DFT results

Task: estimate the B3LYP-D4/C-PCM result for the third transition state in the aqueous cleavage of the Si-N bond of Si(OH)2-NH in the ring Si(OH)2NH(SiH2NH)3 (a cluster model of silicon nitride) by acid hydrolysis with H3O⁺ (3 further explicit waters, etchant at 1 mol/L, associative path; at this point: Si-N breaks).
Answer: Si-N bond distance (bond to the leaving group) 2.338 Å and imaginary frequency magnitude 110 cm⁻¹

Task: estimate the B3LYP-D4/C-PCM result for the fifth intermediate in the aqueous cleavage of the Si-N bond of Si(NH2)2F-NHSiH3 (a cluster model of silicon nitride) by H2O2 (keeping its O-O bond) (3 further explicit waters, etchant at 1 mol/L, associative path; at this point: adduct).
Answer: Si-N bond distance (bond to the leaving group) 1.785 Å

Task: estimate the B3LYP-D4/C-PCM result for the first intermediate of Si-N bond cleavage by H₃PO₄ in the silicon nitride cluster model Si(OH)₂F-NHSiH₃ in water (3 further explicit waters, etchant at 1 mol/L, associative path; at this point: adduct).
Answer: Si-N bond distance (bond to the leaving group) 1.737 Å

Task: estimate the B3LYP-D4/C-PCM result for the Si(NH₂)₂(OH)-NHSiH₃ cluster model of silicon nitride at the third transition state of H₂SO₄-mediated Si–N bond hydrolysis in water (3 further explicit waters, etchant at 1 mol/L, its parts already together, associative path; at this point: H transfer).
Answer: Si-N bond distance (bond to the leaving group) 1.807 Å and imaginary frequency magnitude 985 cm⁻¹

Task: estimate the B3LYP-D4/C-PCM result for the second intermediate in the aqueous cleavage of the Si-N bond of Si(NHSiH3)3-NH2 (a cluster model of silicon nitride) by H3PO4 (3 further explicit waters, etchant at 1 mol/L, associative path; at this point: adduct).
Answer: Si-N bond distance (bond to the leaving group) 2.038 Å, d(Si–O) of the new bond 1.750 Å and angle between the newly formed bond and the leaving-group bond 177 deg

Task: estimate the B3LYP-D4/C-PCM result for aqueous Si(OH)2-NH in the ring Si(OH)2NH(SiH2NH)3 (pre-attack state, target bond denoted by the dash).
Answer: Si-N bond distance (bond to the leaving group) 1.708 Å

Task: estimate the B3LYP-D4/C-PCM result for the third intermediate in the aqueous cleavage of the Si-N bond of Si(NH2)3-NHSiH3 (a cluster model of silicon nitride) by H3PO4 (3 further explicit waters, etchant at 1 mol/L, associative path; at this point: adduct).
Answer: Si-N bond distance (bond to the leaving group) 1.960 Å, d(Si–O) of the new bond 1.643 Å and angle between the newly formed bond and the leaving-group bond 86 deg

Task: estimate the B3LYP-D4/C-PCM result for the second transition state in the aqueous cleavage of the Si-N bond of Si(NHSiH3)3-NH2 (a cluster model of silicon nitride) by water (helped by ethylenediamine) (3 further explicit waters, etchant at 1 mol/L, associative path; at this point: H transfer).
Answer: Si-N bond distance (bond to the leaving group) 1.923 Å and imaginary frequency magnitude 1015 cm⁻¹